Simulation summary

Q: What does DFT (r2SCAN) give for tetragonal SrCrO₃ (P4/mmm, tetragonal)?
A: The density is 5.62 g/cm³, the energy above competing phases is 21 meV/atom and the cohesive energy is 5.44 eV/atom.

Q: What does DFT-PBEsol give for SrIrSi4 (Pmma)?
A: The magnetic moment is 0.00 μB per atom.